Computed values

At the r2SCAN ΔSCF on r2SCAN+rVV10 geometries level, a C atom (in CH3; bonded to 3 H, and to Ga of the surface) of reacted AlMe2(OiPr) (split into C4H10AlO (on Ga and O) and CH3 (on Ga)) on bare β-Ga2O3(010) (coverage 0.73 per nm²) (remark: not checked against measurements; the surface is metastable, as it has a lower form; other products may be lower) shows a ΔBE(C 1s) vs. C bonded to 3 H and Al in AlMe2(OiPr)(g) of -0.05 eV, an initial-state part of the C 1s shift (relative to C bonded to 3 H and Al in gaseous AlMe2(OiPr)) of 1.34 eV and a ΔBE_fs of C 1s referenced to C bonded to 3 H and Al in gaseous Me2Al(OiPr) of -1.39 eV. According to RPBE ΔSCF on r2SCAN+rVV10 geometries, a C atom (in C9H15Pt; bonded to H, 2 C and Pt; one of 4 alike) of the adsorbed product of the step Pt(MeCp)Me3 → C9H15Pt* + H* (Pt(MeCp)Me3 dissociates at a C-H bond of the ring's methyl) on Ru(0001), with a quarter layer of O in hcp hollows (2×2) (coverage 0.99 per nm²) (remark: not checked against measurements; the product may have lower forms) has a core-level C 1s binding-energy shift (relative to C bonded to H, 2 C and Pt in gaseous Pt(MeCp)Me3, C-C 1.43 Å, C-Pt 2.33 Å, after adding the adsorbate-free surface's work function) of -0.34 eV. According to HSE06 ΔSCF on r2SCAN+rVV10 geometries, a C atom (bonded to H, N and C, and to Zr of the surface) of intact adsorbed pyrrole on hydroxylated (-111) face of monoclinic-phase ZrO2 bearing 4.5 bridging OH groups per square nanometer (coverage 0.75 × 10¹⁴ cm⁻²) (remark: not checked against measurements) has a core-level C 1s binding-energy shift (relative to C bonded to H, N and C in gaseous pyrrole) of -0.99 eV. At the PBEsol ΔSCF on r2SCAN+rVV10 geometries level, a C atom (bonded to 3 H and C; 2.1 Å above the adsorbate-free surface's top heavy atom; one of 2 alike) of intact adsorbed AlEt3 on clean Ge(100)-p(2×2) with buckled dimers (coverage 0.78 × 10¹⁴ cm⁻²) (remark: not checked against measurements; at best metastable, as a reacted form is lower) shows a C 1s XPS chemical shift vs. C bonded to 3 H and one C in gaseous triethylaluminium of -1.46 eV. According to PBEsol ΔSCF on r2SCAN+rVV10 geometries, a C atom (bonded to 2 H, C and Ga, and to Al of the surface) of intact adsorbed GaEt3 on AlN(10-10) (clean surface) (coverage 1.08 × 10¹⁴ cm⁻²) (remark: not checked against measurements; at best metastable, as a reacted form is lower) has a C 1s XPS binding-energy shift relative to C bonded to 2 H, C and Ga in gas-phase TEG of -0.46 eV. According to PBEsol ΔSCF on r2SCAN+rVV10 geometries, a C atom (bonded to H, 2 C and Mg; one of 3 alike) of intact adsorbed MgCp2 on bare, unpassivated (-111) surface of the monoclinic polymorph of HfO2 (coverage 0.76 × 10¹⁴ cm⁻²) (remark: not checked against measurements; partly dissociated, with a bond stretched by over 18%) has a C 1s core-level shift with respect to C bound to H, 2 C and Mg in gas-phase magnesocene of -0.71 eV. According to PBEsol ΔSCF on r2SCAN+rVV10 geometries, a C atom (in C3H9Si; bonded to 3 H and Si, and to Ti of the surface) of reacted SiMe3F (split into C3H9Si (on Si and Ti) and F (on Ti)) on bare, unpassivated (001) surface of the C54 polymorph of TiSi2 (coverage 0.64 × 10¹⁴ cm⁻²) (remark: not checked against measurements; the thin slab distorts; the surface is metastable, as it has a lower form; other products may be lower) has a core-level C 1s binding-energy shift (relative to C bonded to 3 H and Si in gaseous SiMe3F, after adding the adsorbate-free surface's work function) of -1.77 eV. At the r2SCAN ΔSCF level, an interstitial H atom next to a vanadium atom occupying a Si lattice site in 4H-CSi (4H polytype, charge +2, on the Si site with 4 C at 1.88 to 1.89 Å, atom: C with 1 H at 1.09 Å and 3 Si at 1.87 Å, 1.1 Å from the defect) (remark: such values missed their lab check; it made C-H's shift too negative) shows a C 1s XPS chemical shift vs. the equivalent site in the defect-free crystal of 0.98 eV and a C 1s BE shift referenced to the mean over C sites in the pristine host of 1.01 eV. At the r2SCAN ΔSCF on r2SCAN+rVV10 geometries level, a C atom (in C11H10Co2O5; bonded to O and Co; one of 4 alike) of the adsorbed product of the step CCTBA → CO* + C11H10Co2O5* (CCTBA dissociates at its Co-C bond) on TiN(100) (clean surface) (coverage 0.86 × 10¹⁴ cm⁻²) (remark: not checked against measurements; the product may have lower forms) shows a core-level C 1s binding-energy shift (relative to C bonded to O and Co in gaseous CCTBA, a mean over 6 such atoms, after adding the adsorbate-free surface's work function) of -4.43 eV, an initial-state part of the C 1s shift (relative to C bonded to O and Co in gaseous CCTBA, a mean over 6 such atoms, after adding the adsorbate-free surface's work function) of -1.73 eV and a final-state (screening) part of the C 1s shift (relative to C bonded to O and Co in gaseous CCTBA, a mean over 6 such atoms, after adding the adsorbate-free surface's work function) of -2.70 eV. At the RPBE ΔSCF on r2SCAN+rVV10 geometries level, a C atom (in C7H9; bonded to 2 H and 2 C) of the adsorbed product of the step Ru(EtCp)2 → Ru(EtCp)* + EtCp* on pristine Ir(111) (coverage 0.98 × 10¹⁴ cm⁻²) (remark: not checked against measurements; the product may have lower forms) shows a core-level C 1s binding-energy shift (relative to C bonded to 2 H and 2 C in gaseous Ru(EtCp)2, after adding the adsorbate-free surface's work function) of -0.35 eV. At the r2SCAN ΔSCF on r2SCAN+rVV10 geometries level, a C atom (in a molecule with no bond to the surface; bonded to 2 C and Si) of intact adsorbed SiPh(OMe)3 on β-Si3N4 (0001) facet functionalized with NH2 at 6.0/nm² and NH at 6.0/nm² (coverage 0.67 × 10¹⁴ cm⁻²) (remark: not checked against measurements; less sure, as electrons probably drifted into a level that the hole pulls down) shows a core-level C 1s binding-energy shift (relative to C bonded to 2 C and Si in gaseous SiPh(OMe)3) of -0.72 eV and a final-state (screening) part of the C 1s shift (relative to C bonded to 2 C and Si in gaseous SiPh(OMe)3) of -0.80 eV. At the r2SCAN ΔSCF on r2SCAN+rVV10 geometries level, a C atom (in C9H9O3Ru; bonded to 3 C and Ru; one of 2 alike) of the adsorbed product of the step Ru(dmbd)(CO)3 → C9H9O3Ru* + H* (Ru(dmbd)(CO)3 dissociates at a C-H bond of one of the diene's methyls; dmbd = 2,3-dimethylbutadiene) on Pt(111), with a quarter layer of O in fcc hollows (2×2) (coverage 0.94 per nm²) (remark: not checked against measurements; the program warned about the relaxation's electronic state; the product may have lower forms) shows a core-level C 1s binding-energy shift (relative to C bonded to 3 C and Ru in gaseous Ru(dmbd)(CO)3, after adding the adsorbate-free surface's work function) of -1.10 eV, an initial-state part of the C 1s shift (relative to C bonded to 3 C and Ru in gaseous Ru(dmbd)(CO)3, after adding the adsorbate-free surface's work function) of 1.29 eV and a final-state (screening) part of the C 1s shift (relative to C bonded to 3 C and Ru in gaseous Ru(dmbd)(CO)3, after adding the adsorbate-free surface's work function) of -2.39 eV. At the PBEsol ΔSCF on r2SCAN+rVV10 geometries level, a C atom (in C5HF6O2; bonded to O and 2 C; one of 2 alike) of reacted hexafluoroacetylacetone (enol) (split into C5HF6O2 (on Mg) and H (on O)) on MgO(100) (clean surface) (coverage 0.71 × 10¹⁴ cm⁻²) (remark: not checked against measurements; other products may be lower; less sure, as electrons probably drifted into a level that the hole pulls down) shows a core-level C 1s binding-energy shift (relative to C bonded to O and 2 C in gaseous Hhfac, a mean over 2 such atoms) of -2.24 eV. According to PBEsol ΔSCF on r2SCAN+rVV10 geometries, a C atom (in a molecule with no bond to the surface; bonded to N and 2 C; C-N 1.35 Å, C-C 1.40 to 1.41 Å) of intact adsorbed benzotriazole on (101) surface of α-cristobalite SiO2 bearing 2.4 trimethylsiloxy and 2.4 OH groups per square nanometer (coverage 0.61 × 10¹⁴ cm⁻²) (remark: not checked against measurements; one of several forms of this termination) has a core-level C 1s binding-energy shift (relative to C bonded to N and 2 C in gaseous benzotriazole, 1.36, 1.39 and 1.41 Å from its heavy neighbours) of -0.84 eV. According to PBEsol ΔSCF on r2SCAN+rVV10 geometries, a C atom (in C2H6AlO; bonded to 2 H, C and Al) of the adsorbed product of the step O-AlEt2* + H2O → O-AlEt(OH)* + C2H6 (earlier: AlEt3 monomer binds at O-H and loses Et as C2H6) on amorphous Ta2O5 with 4.7 OH groups/nm² (coverage 0.79 × 10¹⁴ cm⁻²) (remark: not checked against measurements; one small patch, and a learned potential made the glass; the surface is metastable, as it has a lower form; the product may have lower forms) has a C 1s binding energy shift relative to C bonded to 2 H, C and Al in gas-phase triethylaluminum of -1.71 eV. According to HSE06 ΔSCF, a C atom (bonded to 3 Si at 1.80 to 1.85 Å; 1.6 Å from the defect's centre; 0.9 Å into the 4H-SiC from the interface at the C face (000-1) of 4H-SiC) at interstitial H (charge -1; 0.5 Å into the amorphous SiO2 from the interface at the C face (000-1) of 4H-SiC) in a stack of nitrided SiO2/4H-SiC (polar faces) (remark: atoms' shifts narrowly missed their lab check; one small model of the interface; its carriers may lie in a trap of the stack's own; the H stays a proton, with its electrons on the stack's own atoms) has a C 1s core-level shift relative to the mean binding energy inside defect-free 4H-SiC of -1.49 eV. According to PBEsol ΔSCF on r2SCAN+rVV10 geometries, a C atom (bonded to 3 H and C; 6.6 Å above the adsorbate-free surface's top heavy atom) of intact adsorbed Si(OEt)4 on pristine Cu(111) (coverage 0.67 × 10¹⁴ cm⁻²) (remark: not checked against measurements; a charge-transfer final state, so the main line may lie higher) has a core-level C 1s binding-energy shift (relative to C bonded to 3 H and C in gaseous Si(OEt)4, after adding the adsorbate-free surface's work function) of 0.84 eV. According to PBEsol ΔSCF on r2SCAN+rVV10 geometries, a C atom (bonded to 2 O and C, and to C of the surface) of intact adsorbed acetic acid on diamond(100)-2×1, clean, symmetric-dimer model (coverage 0.99 × 10¹⁴ cm⁻²) (remark: not checked against measurements; a lower magnetic state wasn't used; at best metastable, as a reacted form is lower) has a ΔBE(C 1s) vs. C bonded to 2 O and C in AcOH(g) of -2.14 eV. According to PBEsol ΔSCF on r2SCAN+rVV10 geometries, a C atom (in C2H6N; bonded to 3 H and N; one of 2 alike) of the adsorbed product of the step SiMe3(NMe2) → SiMe3* + NMe2* on pristine Au(111) (coverage 0.86 × 10¹⁴ cm⁻²) (remark: not checked against measurements; the real surface's full reconstruction is left out; the product may have lower forms) has a core-level C 1s binding-energy shift (relative to C bonded to 3 H and N in gaseous SiMe3(NMe2), after adding the adsorbate-free surface's work function) of -1.18 eV. According to PBEsol ΔSCF on r2SCAN+rVV10 geometries, a C atom (in C2H6ClSi; bonded to 3 H and Si; C-Si 1.83 Å) of reacted SiMe2Cl2 (split into C2H6ClSi (on O) and Cl (on Al)) on bare α-Al2O3(0001) (coverage 0.73 per nm²) (remark: not checked against measurements; other products may be lower) has a core-level C 1s binding-energy shift (relative to C bonded to 3 H and Si in gaseous SiMe2Cl2) of -1.91 eV. At the RPBE ΔSCF on r2SCAN+rVV10 geometries level, a C atom (bonded to 3 F and C; one of 2 alike) of intact adsorbed hexafluoroacetylacetone (enol) on bare NiSi (010) substrate (Pnma axes, b < a, c) (coverage 0.89 × 10¹⁴ cm⁻²) (remark: not checked against measurements; the thin slab distorts; the surface is metastable, as it has a lower form) shows a core-level C 1s binding-energy shift (relative to C bonded to 3 F and C in gaseous Hhfac, a mean over 2 such atoms, after adding the adsorbate-free surface's work function) of -2.38 eV. At the HSE06 ΔSCF on r2SCAN geometries level, the C_{B}–C_{B} pair in cubic BN (charge 0, atom: C with 3 N at 1.47 Å and 1 C at 1.53 Å, part of the defect) (remark: such values missed their lab check) shows a C 1s XPS chemical shift vs. C on the N site (q = -1) of 7.88 eV. According to PBEsol ΔSCF on r2SCAN+rVV10 geometries, a C atom (bonded to H and 2 C, and to W of the surface) of intact adsorbed ZrCp(NMe2)3 on pristine W(110) (coverage 0.88 × 10¹⁴ cm⁻²) (remark: not checked against measurements; partly dissociated, with a bond stretched by over 18%) has a core-level C 1s binding-energy shift (relative to C bonded to H, 2 C and Zr in gaseous ZrCp(NMe2)3, after adding the adsorbate-free surface's work function) of -0.95 eV. According to r2SCAN ΔSCF on r2SCAN+rVV10 geometries, a C atom (bonded to H, 2 C and Hf, and to 3 Ta of the surface) of intact adsorbed HfCp(NMe2)3 on pristine Ta(110) (coverage 0.81 × 10¹⁴ cm⁻²) (remark: not checked against measurements; partly dissociated, with a bond stretched by over 18%) has a core-level C 1s binding-energy shift (relative to C bonded to H, 2 C and Hf in gaseous HfCp(NMe2)3, after adding the adsorbate-free surface's work function) of 0.15 eV, an initial-state part of the C 1s shift (relative to C bonded to H, 2 C and Hf in gaseous HfCp(NMe2)3, after adding the adsorbate-free surface's work function) of 2.75 eV and a final-state (screening) part of the C 1s shift (relative to C bonded to H, 2 C and Hf in gaseous HfCp(NMe2)3, after adding the adsorbate-free surface's work function) of -2.60 eV. According to RPBE ΔSCF on r2SCAN+rVV10 geometries, a C atom (in C6H5S; bonded to H and 2 C, and to Mo of the surface; C-C 1.43 to 1.44 Å, C-surface Mo 2.55 Å; one of 2 alike) of reacted PhSH (split into C6H5S (on Mo) and H (on Mo)) on bare Mo(110) (coverage 0.89 per nm²) (remark: not checked against measurements; other products may be lower) has a core-level C 1s binding-energy shift (relative to C bonded to H and 2 C in gaseous PhSH, C-C 1.39 to 1.40 Å, after adding the adsorbate-free surface's work function) of -1.07 eV. According to r2SCAN ΔSCF on r2SCAN+rVV10 geometries, a C atom (in C6H18HfN3; bonded to 3 H and N; one of 6 alike) of the adsorbed product of the step Hf(NMe2)4 → Hf(NMe2)3* + NMe2* on bare, unpassivated (101) surface of the anatase polymorph of TiO2 (coverage 0.86 × 10¹⁴ cm⁻²) (remark: not checked against measurements; the product may have lower forms) has a C 1s binding-energy shift relative to gas-phase Hf(NMe2)4 (C bonded to 3 H and N), averaged over 8 atoms of this kind of -0.20 eV, a ΔBE_initial(C 1s) vs. C bonded to 3 H and N in gas-phase Hf(NMe2)4, 8-atom mean of 1.11 eV and a ΔEFS for C 1s relative to C bonded to 3 H and N in gaseous Hf(NMe2)4, mean of 8 such atoms of -1.31 eV. According to PBEsol ΔSCF on r2SCAN+rVV10 geometries, a C atom (bonded to 3 H and Si; one of 3 alike) of intact adsorbed SiMe3(NMe2) on clean p(2×2)-reconstructed Si0.5Ge0.5(100) surface with asymmetric dimers (coverage 0.82 × 10¹⁴ cm⁻²) (remark: not checked against measurements; one random arrangement of the alloy) has an EB(C 1s) − EB(C 1s of C bonded to 3 H and one Si in SiMe3(NMe2) gas) of -0.16 eV. At the HSE06 ΔSCF on r2SCAN+rVV10 geometries level, a C atom (in C7H9Mn; bonded to 2 H and 2 C) of the adsorbed product of the step Si-H* + Mn(EtCp)2 → Si-Mn(EtCp)* + EtCpH on Si(100)-(2×1), with one H on each dimer atom (coverage 0.85 per nm²) (remark: not checked against measurements; the free molecule's spin state is unsure; the product may have lower forms) shows a XPS chemical shift of C 1s vs. C bonded to 4 H in CH4(g) of -0.81 eV. According to HSE06 ΔSCF on r2SCAN+rVV10 geometries, a C atom (in C3H7AlO; bonded to 3 H and C; one of 2 alike) of the adsorbed product of the step O-H* + O-AlMe(OiPr)* → (O)2Al(OiPr)* + CH4 (earlier: AlMe2(OiPr) monomer binds at O-H and loses Me as CH4) on amorphous InGaZnO4 with 6.9 OH groups/nm² (coverage 0.86 × 10¹⁴ cm⁻²) (remark: not checked against measurements; one small patch, and a learned potential made the glass; the surface is metastable, as it has a lower form; the product may have lower forms) has a C 1s core-level shift with respect to C bound to 3 H and one C in gas-phase dimethylaluminum isopropoxide (DMAI) of -0.59 eV. According to r2SCAN ΔSCF on r2SCAN+rVV10 geometries, a C atom (bonded to H, 2 C and Mg; one of 7 alike) of intact adsorbed MgCp2 on GaAs(110) (clean surface) (coverage 0.74 × 10¹⁴ cm⁻²) (remark: not checked against measurements; partly dissociated, with a bond stretched by over 18%) has a C 1s core-level shift with respect to C bound to H, 2 C and Mg in gas-phase magnesocene of -0.97 eV, an initial-state component of the C 1s core-level binding energy shift, referenced to C bonded to H, 2 C and Mg in isolated gas-phase MgCp2 of 0.47 eV and a final-state (screening) contribution to the C 1s binding-energy shift relative to C bonded to H, 2 C and Mg in gaseous MgCp2 of -1.44 eV. According to r2SCAN ΔSCF on r2SCAN+rVV10 geometries, a C atom (bonded to 3 H and C; one of 2 alike) of intact adsorbed iPrOH on pristine Pd(111) (coverage 0.95 × 10¹⁴ cm⁻²) (remark: not checked against measurements) has a core-level C 1s binding-energy shift (relative to C bonded to 3 H and C in gaseous iPrOH, a mean over 2 such atoms, after adding the adsorbate-free surface's work function) of -1.09 eV, an initial-state part of the C 1s shift (relative to C bonded to 3 H and C in gaseous iPrOH, a mean over 2 such atoms, after adding the adsorbate-free surface's work function) of 1.17 eV and a final-state (screening) part of the C 1s shift (relative to C bonded to 3 H and C in gaseous iPrOH, a mean over 2 such atoms, after adding the adsorbate-free surface's work function) of -2.26 eV.